[HSE06] orthorhombic Ni2PtFe3 (Cmmm): volume = 12.6 Å³/atom
[r2SCAN] CaIn3Al (I4mm), at 2 GPa: volume = 25.2 Å³/atom